1. chalcopyrite MgGeP<sub>2</sub>, (110) slab, 6.1 Å thin film: PBEsol computed direct band gap 0.548 eV [experiment: bulk MgGeP2 (sphalerite, F-43m): band gap 2.0 eV]